Simulation summary

Formula & Symmetry & Case & Method & Remark & Result \\
\hline
α-quartz silica & - & interstitial H ($\mathrm{H_{i}}$) diffusion, singly positive & r2SCAN meta-GGA & - & migration energy along [0 0 1] 0.31 eV; three-dimensional diffusion barrier (upper limit) 0.66 eV \\
zinc blende ZnS & - & interstitial Al ($\mathrm{Al_{i}}$) diffusion, singly positive & RPA+ on r²SCAN's orbitals & this method missed its lab check & activation energy for 3D migration 0.91 eV \\
3C-silicon carbide & - & Te–vacancy pair moving on the Si sublattice, singly positive, unpaired electrons: 1 & HSE06 hybrid DFT & - & migration barrier for 3D diffusion 6.19 eV; highest transition state energy for dopant hopping 5.31 eV \\
In8As7P & F-43m & In migration by the interstitial mechanism, charge: 3, path: the easiest & r²SCAN+rVV10 on a learned potential's paths & - & migration energy 0.84 eV \\